At the PET-OMat-S (machine-learned potential) level, a (111) slab of YB$_{6}$ [Pm-3m, no. 221] (thickness t = 11.7 Å) shows a surface formation energy of 1.4 J m⁻².